At the AM05 level, L12 PdAu3 shows an elastic constant C44 of 48.48 GPa, a Poisson's ratio (Hill average) of 0.412, a longitudinal speed of sound in a polycrystal of 3.563 km/s, a transverse speed of sound in a polycrystal of 1.378 km/s and an elastic Debye temperature of 183.7 K.